Calculated properties

InGaZnO₄ (amorphous, low density, 5.24 g/cm³), O atom (bonded to 2 Ga and 1 Zn; 3.98 Å from the defect) at an O vacancy (charge +2; the missing O was bonded to 1 In and 2 Ga; nearest metals Ga at 2.0 Å, In at 2.6 Å, Zn at 2.8 Å, Ga at 2.8 Å and Ga at 3.2 Å)
functional: LAK on r2SCAN geometries
remark: such values missed their lab check; a learned potential made the glass; includes a lasting rearrangement of the glass; the sign means little, as η is near 1
¹⁷O quadrupole coupling constant (C_Q): 4.78 MHz

gallium zinc oxide (amorphous, 1 Ga per 2 Zn), O atom (bonded to 1 Ga and 2 Zn at 1.81 to 1.98 Å) (the higher in coupling of 2 such), non-defective cell, melt-quench realization 4
functional: r2SCAN with semicore states
remark: such values missed their lab check; a learned potential made the glass
¹⁷O quadrupole coupling constant (C_Q): 5.18 MHz